Simulation summary

- (2×1) Si(100) with one fluorine atom chemisorbed on each atom of the surface dimers, etch step (*O)(*Si)(*SiF)SiF + HF(g) → (*O)(*Si)SiF2 + *SiHF (HF breaking the Si-Si dimer bond; O inserted in one of its back bonds), 1.18 nm² cell: transition-state theory on HSE06-D3(BJ)//r2SCAN+rVV10 with a CCSD(T) cluster correction (remark: r2SCAN+rVV10 missed its lab check on barriers) log10 of the rate constant of crossing the barrier in s⁻¹ (from the adsorbed state, 25 °C) -18.1, log10 of the rate constant of crossing the barrier in s⁻¹ (from the adsorbed state, 250 °C) -5.1, log10 of the rate constant of crossing the barrier in s⁻¹ (from the adsorbed state, 600 °C) 1.8
- low-cristobalite SiO2(101) carrying 4.9 single (Q³) SiOH groups per 100 Å², reaction Ge-O-H* + SiCl4 → Ge-O-SiCl3* + HCl (next cycle's ligand exchange; following O-H* + GeCl4 → O-GeCl3* + HCl and then O-GeCl3* + H2O → O-GeCl2(OH)* + HCl and then O-GeCl2(OH)* + H2O → O-GeCl(OH)2* + HCl and then O-GeCl(OH)2* + H2O → O-Ge(OH)3* + HCl; the grafted Ge is bonded to one O of the surface), 1.63 nm² cell: transition-state theory on HSE06-D3(BJ)//r2SCAN+rVV10 with a CCSD(T) cluster correction (remark: r2SCAN+rVV10 missed its lab check on barriers; a lower path may exist) log10 of the rate constant of crossing the barrier in s⁻¹ (from the adsorbed state, 300 °C) 4.1, log10 of the rate constant of crossing the barrier in s⁻¹ (from the adsorbed state, 400 °C) 5.3